1. AsS2 in P-1, triclinic: r2SCAN+rVV10 bulk modulus 16 GPa
2. BHSe in C2/m, monoclinic: HSE06 calculated least direct gap 3.30 eV, calculated band gap with spin-orbit coupling 3.22 eV
3. InAlTe3 in Cc, monoclinic: r2SCAN+rVV10 distance to the next valence band 0.11 eV
4. ZnP2S6 in C2/c, monoclinic: r²SCAN electrons per atom (filled shells, Zn 3d) 10, band centre from the valence band top (filled shells, Zn 3d) -6.37 eV, electrons per atom (filled shells, P 3p) 2.8, electrons per atom (filled shells, S 3p) 4.6, band centre from the valence band top (filled shells, S 3p) -2.64 eV
5. YTaPt2Sn2 in Pmn21, orthorhombic: r²SCAN elastic constant (C11) 231 GPa, elastic constant (C12) 85.4 GPa, elastic constant (C13) 98.0 GPa, elastic constant (C22) 209 GPa, elastic constant (C23) 92.2 GPa, elastic constant (C33) 212 GPa
6. K2Bi2Al2O7 in P-3m1, trigonal: r2SCAN + spin-orbit coupling valence spin splitting 0.00 meV, valence spin splitting coefficient α 0.00 eV Å, conduction spin splitting 0.00 meV, conduction spin splitting coefficient α 0.00 eV Å
7. C13H11ClF2N2O3 in P-1, triclinic: r2SCAN+rVV10 electron density of states mass 7.0 m_e, effective density of conduction states at 300 K 4.6e+20 per cm³, distance to the next conduction band 0.37 eV, hole mass 9.4 m_e, hole density of states mass 9.0 m_e, effective density of valence states at 300 K 6.8e+20 per cm³
8. BaYb(CN2)Cl2 in Cm: r²SCAN formation energy -1.73 eV/atom
9. TlBH4 (thallium(I) borohydride) in F-43m, cubic: r²SCAN volume 13.0 Å³/atom
10. PbCrTeO6 in C2, monoclinic: r2SCAN shifted to the HSE06 gap refractive index at 589 nm (at 20° from c) 1.76, refractive index at 589 nm (at 23° from b) 2.24, refractive index at 589 nm (at 30° from a) 2.37
11. AgCu2HS2O10 in C2/m: r²SCAN volume 11.1 Å³/atom
12. K7Ta(SO4)6 in R-3: r²SCAN bulk modulus 27 GPa